Simulation summary

GeSi6C in R3m, +0.8% uniaxial strain along [1-100]
functional: r2SCAN+SOC
density of states within about 0.2 eV of the Fermi level: 0.037 states/eV per atom

Ta4SbC2As in #187
functional: HSE06
density of states within about 0.2 eV of the Fermi level: 0.358 states/eV per atom

Ag3Zn in Pm-3m
functional: SCAN
density of states within about 0.2 eV of the Fermi level: 0.259 states/eV per atom
mean Fermi velocity: 12.40 10⁵ m/s

CsCl-type RhIn in #221
functional: r2SCAN
density of states within about 0.2 eV of the Fermi level: 0.590 states/eV per atom
mean Fermi velocity: 4.154 10⁵ m/s

LaPtNiZn in #160
functional: r2SCAN
density of states within about 0.2 eV of the Fermi level: 0.452 states/eV per atom
mean Fermi velocity: 4.608 10⁵ m/s

NiTe in #166, -1% uniaxial deformation along [1-100]
functional: HSE06+D3(BJ)
density of states within about 0.2 eV of the Fermi level: 0.470 states/eV per atom
mean Fermi velocity: 7.246 10⁵ m/s
energy relative to the unstrained cell: 0.070 meV/atom
uniaxial stress, positive in tension: -0.322 GPa

Sc2TeSe in #187
functional: HSE06
density of states within about 0.2 eV of the Fermi level: 0.458 states/eV per atom
mean Fermi velocity: 3.945 10⁵ m/s

TiHf2NbC2 in #6
functional: LDA
density of states within about 0.2 eV of the Fermi level: 0.647 states/eV per atom

NbMoGe2Si2 in Amm2
functional: r2SCAN
density of states within about 0.2 eV of the Fermi level: 0.286 states/eV per atom

Cu3Sn in #194, sheared by +2.25% between the [1-100] and [11-20] axes
functional: OFR2
density of states within about 0.2 eV of the Fermi level: 0.284 states/eV per atom
energy relative to the unstrained cell: 0.322 meV/atom
shear stress: 0.419 GPa

ZrNbSn in I4/mmm, +3% biaxial strain in the (110) plane, other dimensions held
functional: PBEsol
density of states within about 0.2 eV of the Fermi level: 0.609 states/eV per atom
energy relative to the unstrained cell: 37.92 meV/atom
mean in-plane stress, positive in tension: 9.034 GPa

Nb6Cu3Ag in #38
functional: r2SCAN
density of states within about 0.2 eV of the Fermi level: 0.581 states/eV per atom

La2NiAs2 in I4/mmm
functional: LDA
density of states within about 0.2 eV of the Fermi level: 0.329 states/eV per atom

alpha-Ti in #194, +0.5% isotropic strain within the (10-10) plane
functional: HSE06
density of states within about 0.2 eV of the Fermi level: 0.554 states/eV per atom
mean Fermi velocity: 4.276 10⁵ m/s

TiMo2Se6 in #156, -1.5% isotropic strain within the (0001) plane
functional: HSE06+D3(BJ)
density of states within about 0.2 eV of the Fermi level: 0.083 states/eV per atom
energy relative to the unstrained cell: 6.533 meV/atom
mean in-plane stress, positive in tension: -3.726 GPa

Ta2Nb2CN in #6
functional: BLYP
density of states within about 0.2 eV of the Fermi level: 0.435 states/eV per atom

Zr2BiSb in #160
functional: r2SCAN+SOC
density of states within about 0.2 eV of the Fermi level: 0.291 states/eV per atom
mean Fermi velocity: 2.810 10⁵ m/s

SrZn2Ga in R-3m
functional: PBEsol
density of states within about 0.2 eV of the Fermi level: 0.523 states/eV per atom
mean Fermi velocity: 6.111 10⁵ m/s
shear modulus (Hill average): 22.21 GPa
Young's modulus (Hill average): 57.49 GPa
Poisson's ratio (Hill average): 0.294
longitudinal speed of sound in a polycrystal: 3.750 km/s

D019 MoIr3
functional: r2SCAN-L
density of states within about 0.2 eV of the Fermi level: 0.644 states/eV per atom

fluorite-type FeSi2, +0.5% isotropic strain within the (111) plane
functional: r2SCAN-L
density of states within about 0.2 eV of the Fermi level: 0.888 states/eV per atom
mean Fermi velocity: 4.008 10⁵ m/s
energy relative to the unstrained cell: 0.349 meV/atom
mean in-plane stress, positive in tension: 0.975 GPa

rock-salt ScS, -2.25% uniaxial deformation along [001]
functional: M06-SX
density of states within about 0.2 eV of the Fermi level: 0.366 states/eV per atom
mean Fermi velocity: 10.63 10⁵ m/s
energy relative to the unstrained cell: 9.950 meV/atom
uniaxial stress, positive in tension: -7.094 GPa

B2 PdAl, -1.2% isotropic strain within the (001) plane
functional: HSE06
density of states within about 0.2 eV of the Fermi level: 0.258 states/eV per atom
mean Fermi velocity: 12.75 10⁵ m/s

Sr4As2N in I4/mmm, on the lattice of Sr4Au2N
functional: PBEsol
density of states within about 0.2 eV of the Fermi level: 0.730 states/eV per atom

VTiB2 in #38, at p = 10 GPa
functional: HSE06
density of states within about 0.2 eV of the Fermi level: 0.332 states/eV per atom
mean Fermi velocity: 5.049 10⁵ m/s